Calculations on orthorhombic ordered W0.5Mo0.5 in Cmme, orthorhombic with r²SCAN yield a reflectivity at 450 nm of 57 %, a reflectivity at 550 nm of 57 %, a reflectivity at 633 nm of 58 % and a reflectivity at 650 nm of 57 %. Calculations on monoclinic Cu2Ni3Hf2 in C2/m, monoclinic with r²SCAN yield a reflectivity at 450 nm of 53 %, a reflectivity at 550 nm of 55 %, a reflectivity at 633 nm of 58 % and a reflectivity at 650 nm of 60 %. With r²SCAN, we obtain for tetragonal Ru3Zr2Sc in P4/mmm, tetragonal a reflectivity at 450 nm of 46 %, a reflectivity at 550 nm of 47 %, a reflectivity at 633 nm of 54 % and a reflectivity at 650 nm of 55 %. With r²SCAN, we obtain for tetragonal SnMn7N2 in P4/mmm, tetragonal a reflectivity at 450 nm of 43 %, a reflectivity at 550 nm of 45 %, a reflectivity at 633 nm of 49 % and a reflectivity at 650 nm of 49 %. Calculations on tetragonal Al4Y3La in P4/mmm, tetragonal with r²SCAN yield a reflectivity at 450 nm of 62 %, a reflectivity at 550 nm of 63 %, a reflectivity at 633 nm of 63 % and a reflectivity at 650 nm of 62 %. Calculations on monoclinic Pt2Ca2Si in C2/c, monoclinic with r²SCAN yield a reflectivity at 450 nm of 48 %, a reflectivity at 550 nm of 50 %, a reflectivity at 633 nm of 53 % and a reflectivity at 650 nm of 53 %. Calculations on Cu2Au6Zn in P42/mnm with r²SCAN yield a reflectivity at 450 nm of 46 %, a reflectivity at 550 nm of 64 %, a reflectivity at 633 nm of 82 % and a reflectivity at 650 nm of 85 %. With r²SCAN, we obtain for tetragonal Ga2Rh2La in P4/nmm, tetragonal a reflectivity at 450 nm of 54 %, a reflectivity at 550 nm of 57 %, a reflectivity at 633 nm of 52 % and a reflectivity at 650 nm of 52 %.